First-principles data

1. subsurface interstitial N under the Al/Ru-terminated RuAl(110) surface, 1.3 N atoms/nm², most stable site 2.15 to 4.3 Å deep: rev-vdW-DF2 N z-coordinate relative to the top atoms of the clean slab (positive towards vacuum) -3.11 angstrom, nearest N–Al separation 1.84 angstrom, nearest N–Ru separation 2.10 angstrom, N Bader charge -1.63 e
2. N penetration TS at CoSi(100) (Co/Si-terminated), N coverage 10.3 nm⁻² (8 per cell), least strongly bound atom between its lowest-energy surface and subsurface (depth ≤ 2.15 Å) sites, others stay on the surface: rev-vdW-DF2 (remark: a whole plane shifted sideways, so it may depend on the slab's size; the saddle leads to a state with a displaced host atom) N z-coordinate relative to the top atoms of the clean slab (positive towards vacuum) 0.73 angstrom, nearest N–Si separation 1.68 angstrom, nearest N–Co separation 1.89 angstrom, shortest distance from this nitrogen atom to another nitrogen atom of the layer 2.53 angstrom, N Bader charge -1.87 e
3. subsurface interstitial N under the stepped Rh(211) surface, 1.4 N atoms/nm², most stable site 2.15 to 4.3 Å deep: rev-vdW-DF2 N z-coordinate relative to the top atoms of the clean slab (positive towards vacuum) -3.72 angstrom, nearest N–Rh separation 2.00 angstrom, N Bader charge -0.83 e